Calculated properties

Q: What does r2SCAN+rVV10 give for N2SrTh (R-3m, No. 166) (partner: Mg(0001))?
A: The work of adhesion to Mg(0001) (r2SCAN+rVV10) is 0.84 J m⁻².